Calculations on RuUB (space group Pnma) with r2SCAN yield an enthalpy of formation of -0.30 eV per atom.